DFT results

rutile-type nickel difluoride, point defect Se_F, under -0.8% of biaxial strain in the (001) plane, 1 in 16 / DFT-PBEsol / substitution energy 4.3 eV
hafnium titanate (space group Pmma, #51), point defect Pd_Ti, 1 in 4 / DFT-PBE / substitution energy 9.0 eV